Calculated properties

When a neutral Al-on-Zn antisite in Zn3Al2S5Se [R3] (33-atom cell, from the pure elements) is calculated with AM05 (remark: doubtful: it includes the strain energy of another functional's geometry), the formation enthalpy is 1.25 eV. We ran PBEsol on a neutral H<sub>i</sub> center in Rh<sub>3</sub>Ca<sub>2</sub>As [R-3m, no. 166] (supercell size: 24 atoms, reference: pure elements) and found that its formation enthalpy is -0.27 eV. When a neutral Y<sub>Pt</sub> center in Pt<sub>2</sub>YCa [P4/mmm, no. 123] (supercell size: 32 atoms, reference: pure elements) is calculated with HSE06 (remark: doubtful: it includes the strain energy of another functional's geometry), the formation enthalpy is 3.19 eV. We ran r2SCAN+SOC on a neutral N<sub>i</sub> center in PdRh<sub>2</sub>Y<sub>5</sub> [Fmmm, no. 69] (supercell size: 32 atoms, reference: pure elements) (remark: doubtful: it includes the strain energy of another functional's geometry) and found that its formation enthalpy is -2.89 eV. When a neutral Ga interstitial in CsFeGaF6 [P312] (27-atom cell, from the pure elements) is calculated with HSE06 (remark: doubtful: it includes the strain energy of another functional's geometry), the formation enthalpy is 3.66 eV. When a neutral Va<sub>Al</sub> center (site 1 of 2) in Al<sub>2</sub>B<sub>4</sub>N<sub>5</sub>As [Cm, no. 8] (supercell size: 24 atoms, reference: pure elements) is calculated with HSE06 (remark: doubtful: it includes the strain energy of another functional's geometry), the formation enthalpy is 4.92 eV. We ran PET-OMat-S (machine-learned potential) on a neutral Cl vacancy (2-fold site) in Cs2AgCl7 [C2/m] (30-atom cell, from the pure elements) and found that its formation enthalpy is 1.10 eV. When a neutral Va<sub>O</sub> center (next to 2 Ni and 1 Te) in Ni<sub>3</sub>Ag<sub>3</sub>TeO<sub>8</sub> [C2/m, no. 12] (supercell size: 30 atoms, reference: pure elements) is calculated with r2SCAN, the formation enthalpy is 2.26 eV. We ran LDA on a neutral Va<sub>H</sub> center in IrMgNaH<sub>6</sub> [F-43m, no. 216] (supercell size: 36 atoms, reference: pure elements) (remark: doubtful: it includes the strain energy of another functional's geometry) and found that its formation enthalpy is 1.85 eV. When a neutral Va<sub>O</sub> center (site 3 of 4) in ordered Mg<sub>0.75</sub>Cd<sub>0.125</sub>Zn<sub>0.125</sub>O [C2/m, no. 12] (supercell size: 32 atoms, reference: pure elements) is calculated with SevenNet-l3i5 (machine-learned potential), the formation enthalpy is 4.26 eV. We ran PBEsol on a neutral Va<sub>K</sub> center in MgK<sub>2</sub>Cl<sub>2</sub>I<sub>2</sub> [I4/mmm, no. 139] (supercell size: 35 atoms, reference: pure elements) and found that its formation enthalpy is 4.35 eV. We ran WC on a neutral H<sub>i</sub> center in Cr<sub>2</sub>Ti<sub>3</sub>Si<sub>3</sub> [P6<sub>3</sub>/mcm, no. 193] (supercell size: 32 atoms, reference: pure elements) (remark: doubtful: it includes the strain energy of another functional's geometry) and found that its formation enthalpy is -0.65 eV. When a neutral Ge<sub>i</sub> center in ordered Ge<sub>0.5</sub>Si<sub>0.5</sub>NbSb [P-4m2, no. 115] (supercell size: 24 atoms, reference: pure elements) is calculated with optB86b-vdW (remark: doubtful: it includes the strain energy of another functional's geometry), the formation enthalpy is 5.22 eV. We ran r2SCAN on a neutral Va<sub>Mg</sub> center in AgMgP [F-43m, no. 216] (supercell size: 24 atoms, reference: pure elements) (remark: doubtful) and found that its formation enthalpy is 2.14 eV. When a neutral Ir vacancy (site 3 of 3) in Hf2Ir5Pt [Pbam] (32-atom cell, from the pure elements) is calculated with PET-MAD-S 1.6 (machine-learned potential), the formation enthalpy is 2.73 eV. When a neutral Ge<sub>i</sub> center in Si<sub>6</sub>CGe<sub>5</sub> [C222, no. 21] (supercell size: 24 atoms, reference: pure elements) is calculated with SCAN (remark: doubtful: it includes the strain energy of another functional's geometry), the formation enthalpy is 3.31 eV.